Ge–Ge bond cleavage in the SiGe cluster model GeH(GeH3)(SiH3)-GeH3 by F⁻ in aqueous solution, 3 further explicit waters, etchant at 1 mol/L, direct path with no adduct by ωB97M-V/SMD//B3LYP-D4 (remark: this method missed its lab check; no saddle was found, so a constrained structure stands in for it) -> Gibbs energy of the first transition state relative to the separated reactants (Ge-F forms and Ge-Ge breaks, 25 °C) 147.5 kJ/mol